{"formula": "clean Si(001)-2×1, strained by −3.0% in its plane", "case": "reaction Si2H6(g) → Si2H5* + H* (dissociative adsorption) at the two atoms of one dimer (bare Si and bare Si), 2.22 nm² cell", "xc": "r2SCAN+rVV10", "remark": "this method missed its lab check on barriers", "forward reaction barrier from the adsorbed state [eV]": 0.18, "transition state energy with respect to the isolated reactants [eV]": -0.45, "reverse barrier [eV]": 2.09, "overall barrier height, largest energy difference between any state and a later, higher one [eV]": 0.18}